Calculated properties

Formula & Symmetry & Case & Method & Surface energy per unit area [J m⁻²] \\
\hline
Pd6Ag2S & Fm-3m & (311) surface & r2SCAN & 1.32 \\